DFT results

[r2SCAN+D3(BJ)] Sr4GeSeI2 (P2/m): enthalpy of formation = -1.71 eV/atom
[LDA] CO2-III (Cmce) (remark: doubtful: it includes the strain energy of another functional's geometry): enthalpy of formation = -1.41 eV/atom
[SCAN+rVV10] Cs3InF6 (Fm-3m): enthalpy of formation = -2.99 eV/atom
[SG4] Ag8In3Au (R3m): enthalpy of formation = 0.05 eV/atom
[LDA] ScNi4Cu (F-43m) (remark: doubtful: it includes the strain energy of another functional's geometry): enthalpy of formation = -0.33 eV/atom
[HSE06] CaTiIrGa (F-43m): enthalpy of formation = -0.49 eV/atom
[r2SCAN] SrHfSb2 (R-3m): enthalpy of formation = -0.92 eV/atom
[PET-MAD-S 1.6 (machine-learned potential)] Zr3Ta3Ir2 (Pmm2): enthalpy of formation = -0.43 eV/atom
[HSE06] AuPb4P2 (C2/m): enthalpy of formation = 0.12 eV/atom
[HSE06] Ca3HfTiO7 (I4mm) (remark: doubtful: it includes the strain energy of another functional's geometry): enthalpy of formation = -3.27 eV/atom
[HSE06] PbSn2CdS4 (P2/m) (remark: doubtful: it includes the strain energy of another functional's geometry): enthalpy of formation = -0.42 eV/atom
[BEEF-vdW] C4SO7 (R3) (remark: doubtful: it includes the strain energy of another functional's geometry): enthalpy of formation = -0.39 eV/atom
[N12] K2Ru4As3P (Amm2): enthalpy of formation = -0.45 eV/atom
[PBEsol] OsCo5Ga6 (Immm): enthalpy of formation = -0.26 eV/atom
[PET-OMat-S (machine-learned potential)] V8Co (I4/mmm): enthalpy of formation = -0.08 eV/atom
[HSE06] Ta2Sn3S2Se8 (P3m1) (remark: doubtful: it includes the strain energy of another functional's geometry): enthalpy of formation = -0.55 eV/atom
[LDA] NaGaAs (C2/m) (remark: doubtful: it includes the strain energy of another functional's geometry): enthalpy of formation = -0.36 eV/atom
[r2SCAN-L] W2RuPt (Pmmm): enthalpy of formation = -0.08 eV/atom
[PBEsol] Ti4MoAl3 (P4/mmm): enthalpy of formation = -0.33 eV/atom
[PBEsol] CuIn3Sb2Se2 (P-4m2): enthalpy of formation = -0.19 eV/atom
[r2SCAN] Ru9O10 (P-1): enthalpy of formation = -0.39 eV/atom
[vdW-DF-C09] Nb2MoSe2Te4 (P3m1) (remark: doubtful: it includes the strain energy of another functional's geometry): enthalpy of formation = -0.45 eV/atom
[LDA] CdTa2O6 (P42/mnm) (remark: doubtful: it includes the strain energy of another functional's geometry): enthalpy of formation = -2.79 eV/atom
[MACE-MPA-0 (machine-learned potential)] Sc4PtInAlGa (R3m): enthalpy of formation = -0.67 eV/atom
[PET-OMat-S (machine-learned potential)] TaV5 (P-3m1): enthalpy of formation = 0.04 eV/atom
[r2SCAN] Ni2SbAsO8 (Imm2): enthalpy of formation = -1.25 eV/atom
[PBEsol] HgIn2O4 (Fd-3m): enthalpy of formation = -1.29 eV/atom
[r2SCAN+rVV10] C3Si5 (Pmm2) (remark: doubtful: it includes the strain energy of another functional's geometry): enthalpy of formation = 0.49 eV/atom
[r2SCAN+rVV10] NbWCu2Rh2 (Imm2) (remark: doubtful: it includes the strain energy of another functional's geometry): enthalpy of formation = 0.05 eV/atom
[HSE06] MgIn2Se2Te2 (C2): enthalpy of formation = -0.75 eV/atom
[rev-vdW-DF2] TaSn2PtSe8 (P3m1): enthalpy of formation = -0.42 eV/atom
[HSE06] GaPd6Te (P4/mmm): enthalpy of formation = -0.50 eV/atom